Task: estimate the ωB97X-D3(BJ) result for gaseous SiN⁻ (singlet, anion of: silicon mononitride).
Answer: zero-point energy 0.077 eV and harmonic wavenumber 1243 cm-1

Q: What does r2SCAN+rVV10 give for the reaction O-H* + Si(nPr)(OMe)3 → O-Si(nPr)(OMe)2* + MeOH (Si(nPr)(OMe)3 = trimethoxy(propyl)silane) on hydroxylated monoclinic ZrO2(-111), with 4.5 bridging OH per nm² (1.33 nm² cell)?
A: The Bader charge of the reacting H atom at the transition state is 0.64 e and the Bader charge of the reacting Si atom at the transition state is 3.21 e.